Calculated properties

dipotassium telluride (K₂Te) in No. 225, (111)-oriented surface, slab thickness = 19.0 Å | GGA-PBEsol | conduction band minimum below the vacuum level: 1.49 eV
C₂HfNb in No. 166 | AM05 | DOS within ~0.4 eV of E_F: 0.309 states/eV per atom
GeO₄Si in No. 4 | PBE0@PBE | computed largest energy gap near the Fermi level: 6.654 eV | computed gap between the highest occupied and lowest unoccupied levels: 6.654 eV
ZnCd5S6 in P31m | GGA-PBEsol (remark: doubtful) | mean clamped-ion dielectric constant: 6.254 | mean long-wavelength refractive index: 2.501
Hf3C2N in Immm, (001) surface, 4.9 Å film | GGA-PBEsol | surface energy σ: 4.29 J m-2
SSeV in No. 156, free-standing 2D crystal, N = 2 layers | DFT-LDA | DOS within ~0.2 eV of E_F: 0.820 states/eV per atom
CdHgSSe (112̄0) surface in No. 160, slab thickness = 6.4 Å | GGA-PBEsol | ionization potential: 5.57 eV
Al₅CuW₂ in No. 123, Ge dopant on an Al site (next to 6 Al, 2 Cu and 4 W), 1 of 20 replaced | PET-OMAD-S (machine-learned potential) | energy of substitution: 0.41 eV
silver indium diselenide (AgInSe₂) in No. 129, neutral In antisite on the Ag site, 32-atom simulation cell, with respect to the elemental phases | r²SCAN (remark: doubtful: it includes the strain energy of another functional's geometry) | ΔE_f: -1.13 eV
CdMgS₄Zn₂ (112̄0) surface in No. 156, slab thickness = 3.9 Å | GGA-PBEsol | surface energy σ: 0.41 J m-2
S₅Te₃W₄ in No. 8 | PBE+D3(BJ) | atomic volume: 20.1 Å³/atom
HfWO4 in I-4m2, (100) surface, 6.0 Å film | GGA-PBE | surface energy σ: 1.04 J m-2
Cd₆Hg₂SSeTe₆ in No. 160 | Stillinger-Weber (force field) | atomic volume: 31.9 Å³/atom
W4SeS7, neutral S vacancy (site 2 of 3) in a sheet, 36-atom cell | GGA-PBE (remark: doubtful) | conduction band minimum below the vacuum level: 4.23 eV
MoO₈V₂ in No. 8, free-standing 2D crystal, N = 2 layers | rVV10 | cleavage energy: 0.51 J m-2
Li2F in P-3m1, (11-20) surface, 7.2 Å film | SevenNet-0 (machine-learned potential) | surface energy σ: 0.32 J m-2
SSnTe in No. 156 | DFT-LDA | DOS within ~0.4 eV of E_F: 0.350 states/eV per atom
Cd₂Cl₆Hg, neutral vacant Cl site (next to 3 Cd) in a sheet, cell size N_atoms = 27 | GGA-PBE (remark: doubtful) | WF: 5.11 eV
AlBP₂ in No. 160, neutral vacant Al site, cell size N_atoms = 28 | GGA-PBEsol (remark: doubtful: the moment doesn't fit the electron count, so bands are partly filled on this k-mesh) | total spin magnetic moment of the cell: 0.515 μ_B | maximum local spin moment: 0.048 μ_B
TiTaAl4 in Imma, neutral Al vacancy (site 1 of 4), 24-atom cell, from the pure elements | GGA-PBE (remark: doubtful: it includes the strain energy of another functional's geometry) | ΔE_f: 1.99 eV
SeTeZn₂ (112̄0) surface in No. 156, slab thickness = 8.2 Å | DFT-LDA | average nearest-neighbor distance: 2.421 angstrom | vertical distance between the film's topmost and bottommost nuclei: 6.872 angstrom | smallest interatomic separation: 2.348 angstrom
Al₁₂AsP₁₀Sb in No. 38 | GGA-PBE | effective mass of electrons: 0.31 m_0
AgBr₂K (101̄0) surface in No. 164, slab thickness = 14.7 Å | PBE+D3 | ionization potential: 5.43 eV
Pb₅S₄Se in No. 12, neutral vacant S site (site 2 of 2), 30-atom simulation cell, with respect to the elemental phases | GGA-PBE (remark: doubtful: it includes the strain energy of another functional's geometry) | ΔE_f: 1.87 eV
AlB3P4 in P-43m | GGA-PBEsol | atomic volume: 13.7 Å³/atom
zirconium dodecaboride (ZrB₁₂) in No. 225, (001)-oriented surface, slab thickness = 11.1 Å | GGA-PBE (remark: doubtful: it includes the strain energy of another functional's geometry) | surface energy σ: 3.77 J m-2
MoTaW₁₄ in No. 121 | LAK (remark: doubtful: it includes the strain energy of another functional's geometry) | E_form: 0.10 eV/atom
C₂GeSi₃ in No. 119 | SevenNet-l3i5 (machine-learned potential) (remark: doubtful: it relaxed to a cell whose proportions differ from the given one's by over 8%) | bulk modulus B: 128 GPa
CoHf₂Ni₃Si₄ (010) surface in No. 8, slab thickness = 7.4 Å | GGA-PBEsol (remark: doubtful: the cells may differ in a second way, such as a distortion that only some of them made, so their differences needn't come from the stated change) | average nearest-neighbor distance: 2.305 angstrom | vertical distance between the film's topmost and bottommost nuclei: 6.056 angstrom | smallest interatomic separation: 2.176 angstrom
Li5Sn2 in R-3m, neutral Sn vacancy, 28-atom cell | r²SCAN | DOS within ~0.4 eV of E_F: 0.212 states/eV per atom
W2MoS6, Bi substituting for W (site 1 of 2) in a sheet, 25% Bi | GGA-PBE (remark: doubtful) | total spin magnetic moment of the cell: 0.167 μ_B | maximum local spin moment: 0.046 μ_B
Sc4MgZnS8 in F-43m | GGA-PBEsol | hole eff. mass (directional harmonic avg.): 0.476 m_0 | shear modulus (VRH average): 28.60 GPa | E_VRH: 76.52 GPa | largest normal-mode wavenumber at the simulation cell's Brillouin-zone center: 374.3 cm-1 | mixing energy relative to Sc₂ZnS₄ and Sc₂MgS₄ in the Fd3̄m structure: 2.267 meV per atom